- Cu₃AsS₃ (R3c), temperature: 600, bands: hse06, carriers: electrons, doping: 19: AMSET without the carriers' screening of phonons (r2SCAN's bands fitted to HSE06's, with spin-orbit coupling) mobility of electrons at 600 K by AMSET 42 cm²/(V s), mobility of electrons at 600 K by AMSET along the second-best axis 44 cm²/(V s), share of polar phonons in the pure crystal's scattering of electrons at 600 K 91 %, rate at which polar phonons scatter electrons in the pure crystal at 600 K 62.6 per ps, mobility with 10¹⁹ electrons per cm³ at 600 K by AMSET 33 cm²/(V s), conductivity with 10¹⁹ electrons per cm³ at 600 K by AMSET 53 S/cm
- GaInRb₂Te₄ (I4̄2m), temperature: 600, bands: hse06, carriers: electrons, doping: 19: AMSET without the carriers' screening of phonons (r2SCAN's bands fitted to HSE06's, with spin-orbit coupling) mobility of electrons at 600 K by AMSET 37 cm²/(V s), mobility of electrons at 600 K by AMSET along the second-best axis 35 cm²/(V s), share of polar phonons in the pure crystal's scattering of electrons at 600 K 99 %, rate at which polar phonons scatter electrons in the pure crystal at 600 K 141.4 per ps, mobility with 10¹⁹ electrons per cm³ at 600 K by AMSET 32 cm²/(V s), conductivity with 10¹⁹ electrons per cm³ at 600 K by AMSET 52 S/cm
- SnGeS₂ (P2₁/m): AMSET without the carriers' screening of phonons (r2SCAN's bands fitted to HSE06's, with spin-orbit coupling) mobility of electrons at 600 K by AMSET 54 cm²/(V s), peak power factor with electrons at 600 K by AMSET 22.5 μW/(cm K²), Seebeck coefficient with 10¹⁹ electrons per cm³ at 600 K by AMSET -322 μV/K, peak figure of merit with electrons at 600 K for an assumed lattice 0.61, mobility of electrons at 600 K by AMSET along the second-best axis 59 cm²/(V s), rate at which polar phonons scatter electrons in the pure crystal at 600 K 92.8 per ps
- Cd₂GeTe₄ (I4̄), temperature: 600, bands: hse06, carriers: electrons, doping: 19: AMSET without the carriers' screening of phonons (r2SCAN's bands fitted to HSE06's, with spin-orbit coupling) mobility of electrons at 600 K by AMSET 104 cm²/(V s), mobility of electrons at 600 K by AMSET along the second-best axis 102 cm²/(V s), share of polar phonons in the pure crystal's scattering of electrons at 600 K 91 %, rate at which polar phonons scatter electrons in the pure crystal at 600 K 56.0 per ps, mobility with 10¹⁹ electrons per cm³ at 600 K by AMSET 77 cm²/(V s), conductivity with 10¹⁹ electrons per cm³ at 600 K by AMSET 124 S/cm
- RaPo (Fm3̄m), temperature: 600, bands: hse06, carriers: electrons, doping: 19: AMSET without the carriers' screening of phonons (r2SCAN's bands fitted to HSE06's, with spin-orbit coupling) mobility of electrons at 600 K by AMSET 29 cm²/(V s), mobility of electrons at 600 K by AMSET along the second-best axis 29 cm²/(V s), share of polar phonons in the pure crystal's scattering of electrons at 600 K 99 %, rate at which polar phonons scatter electrons in the pure crystal at 600 K 228.2 per ps, mobility with 10¹⁹ electrons per cm³ at 600 K by AMSET 25 cm²/(V s), conductivity with 10¹⁹ electrons per cm³ at 600 K by AMSET 41 S/cm
- CdHgBaSb₂ (Pnma), temperature: 600, bands: hse06, carriers: electrons, doping: 19: AMSET without the carriers' screening of phonons (r2SCAN's bands fitted to HSE06's, with spin-orbit coupling) mobility of electrons at 600 K by AMSET 180 cm²/(V s), mobility of electrons at 600 K by AMSET along the second-best axis 217 cm²/(V s), share of polar phonons in the pure crystal's scattering of electrons at 600 K 96 %, rate at which polar phonons scatter electrons in the pure crystal at 600 K 49.4 per ps, mobility with 10¹⁹ electrons per cm³ at 600 K by AMSET 150 cm²/(V s), conductivity with 10¹⁹ electrons per cm³ at 600 K by AMSET 249 S/cm
- AlHg₂AgTe₄ (I4̄2m), temperature: 600, bands: hse06, carriers: electrons, doping: 19: AMSET without the carriers' screening of phonons (r2SCAN's bands fitted to HSE06's, with spin-orbit coupling) mobility of electrons at 600 K by AMSET 267 cm²/(V s), mobility of electrons at 600 K by AMSET along the second-best axis 272 cm²/(V s), share of polar phonons in the pure crystal's scattering of electrons at 600 K 96 %, rate at which polar phonons scatter electrons in the pure crystal at 600 K 68.2 per ps, mobility with 10¹⁹ electrons per cm³ at 600 K by AMSET 187 cm²/(V s), conductivity with 10¹⁹ electrons per cm³ at 600 K by AMSET 299 S/cm
- Pt₄SrAs₆ (C2/c): AMSET without the carriers' screening of phonons (r2SCAN's bands fitted to HSE06's, with spin-orbit coupling) mobility of electrons at 600 K by AMSET 204 cm²/(V s), peak power factor with electrons at 600 K by AMSET 47.3 μW/(cm K²), Seebeck coefficient with 10¹⁹ electrons per cm³ at 600 K by AMSET -314 μV/K, peak figure of merit with electrons at 600 K for an assumed lattice 1.32, mobility of electrons at 600 K by AMSET along the second-best axis 164 cm²/(V s), rate at which polar phonons scatter electrons in the pure crystal at 600 K 27.0 per ps
- O1-NiO2 (P-3m1): AMSET without the carriers' screening of phonons (r2SCAN's bands fitted to HSE06's, with spin-orbit coupling) mobility of electrons at 600 K by AMSET 55 cm²/(V s), peak power factor with electrons at 600 K by AMSET 46.1 μW/(cm K²), Seebeck coefficient with 10¹⁹ electrons per cm³ at 600 K by AMSET -504 μV/K, peak figure of merit with electrons at 600 K for an assumed lattice 1.55, mobility of electrons at 600 K by AMSET along the second-best axis 65 cm²/(V s), rate at which polar phonons scatter electrons in the pure crystal at 600 K 27.5 per ps
- Ba2ZnN2 (I4/mmm), temperature: 600, bands: hse06, carriers: electrons, doping: 19: AMSET without the carriers' screening of phonons (r2SCAN's bands fitted to HSE06's, with spin-orbit coupling) mobility of electrons at 600 K by AMSET 7 cm²/(V s), mobility of electrons at 600 K by AMSET along the second-best axis 4 cm²/(V s), share of polar phonons in the pure crystal's scattering of electrons at 600 K 96 %, rate at which polar phonons scatter electrons in the pure crystal at 600 K 381.1 per ps, mobility with 10¹⁹ electrons per cm³ at 600 K by AMSET 7 cm²/(V s), conductivity with 10¹⁹ electrons per cm³ at 600 K by AMSET 11 S/cm
- Te₇S (P3₂21), temperature: 600, bands: hse06, carriers: electrons, doping: 19: AMSET without the carriers' screening of phonons (r2SCAN's bands fitted to HSE06's, with spin-orbit coupling) mobility of electrons at 600 K by AMSET 181 cm²/(V s), mobility of electrons at 600 K by AMSET along the second-best axis 143 cm²/(V s), share of polar phonons in the pure crystal's scattering of electrons at 600 K 79 %, rate at which polar phonons scatter electrons in the pure crystal at 600 K 27.0 per ps, mobility with 10¹⁹ electrons per cm³ at 600 K by AMSET 139 cm²/(V s), conductivity with 10¹⁹ electrons per cm³ at 600 K by AMSET 223 S/cm
- Ga₂PdTe₄ (I4/m), temperature: 600, bands: hse06, carriers: electrons, doping: 19: AMSET without the carriers' screening of phonons (r2SCAN's bands fitted to HSE06's, with spin-orbit coupling) mobility of electrons at 600 K by AMSET 306 cm²/(V s), mobility of electrons at 600 K by AMSET along the second-best axis 316 cm²/(V s), share of polar phonons in the pure crystal's scattering of electrons at 600 K 97 %, rate at which polar phonons scatter electrons in the pure crystal at 600 K 26.5 per ps, mobility with 10¹⁹ electrons per cm³ at 600 K by AMSET 213 cm²/(V s), conductivity with 10¹⁹ electrons per cm³ at 600 K by AMSET 341 S/cm
- Cd₄MgTe₅ (I4̄m2): AMSET without the carriers' screening of phonons (r2SCAN's bands fitted to HSE06's, with spin-orbit coupling) mobility of electrons at 600 K by AMSET 169 cm²/(V s), peak power factor with electrons at 600 K by AMSET 4.2 μW/(cm K²), Seebeck coefficient with 10¹⁹ electrons per cm³ at 600 K by AMSET -145 μV/K, peak figure of merit with electrons at 600 K for an assumed lattice 0.21, mobility of electrons at 600 K by AMSET along the second-best axis 175 cm²/(V s), rate at which polar phonons scatter electrons in the pure crystal at 600 K 72.7 per ps
- BaAgScTe3 (Cmcm), temperature: 600, bands: hse06, carriers: electrons, doping: 19: AMSET without the carriers' screening of phonons (r2SCAN's bands fitted to HSE06's, with spin-orbit coupling) mobility of electrons at 600 K by AMSET 10 cm²/(V s), mobility of electrons at 600 K by AMSET along the second-best axis 5 cm²/(V s), share of polar phonons in the pure crystal's scattering of electrons at 600 K 100 %, rate at which polar phonons scatter electrons in the pure crystal at 600 K 259.8 per ps, mobility with 10¹⁹ electrons per cm³ at 600 K by AMSET 10 cm²/(V s), conductivity with 10¹⁹ electrons per cm³ at 600 K by AMSET 16 S/cm
- NbAu₂CuTe₄ (P4̄2m), temperature: 600, bands: hse06, carriers: electrons, doping: 19: AMSET without the carriers' screening of phonons (r2SCAN's bands fitted to HSE06's, with spin-orbit coupling) mobility of electrons at 600 K by AMSET 24 cm²/(V s), mobility of electrons at 600 K by AMSET along the second-best axis 19 cm²/(V s), share of polar phonons in the pure crystal's scattering of electrons at 600 K 84 %, rate at which polar phonons scatter electrons in the pure crystal at 600 K 45.7 per ps, mobility with 10¹⁹ electrons per cm³ at 600 K by AMSET 17 cm²/(V s), conductivity with 10¹⁹ electrons per cm³ at 600 K by AMSET 27 S/cm
- TlAuTi (F4̄3m), temperature: 600, bands: hse06, carriers: electrons, doping: 19: AMSET without the carriers' screening of phonons (r2SCAN's bands fitted to HSE06's, with spin-orbit coupling) mobility of electrons at 600 K by AMSET 80 cm²/(V s), mobility of electrons at 600 K by AMSET along the second-best axis 80 cm²/(V s), share of polar phonons in the pure crystal's scattering of electrons at 600 K 86 %, rate at which polar phonons scatter electrons in the pure crystal at 600 K 19.7 per ps, mobility with 10¹⁹ electrons per cm³ at 600 K by AMSET 64 cm²/(V s), conductivity with 10¹⁹ electrons per cm³ at 600 K by AMSET 106 S/cm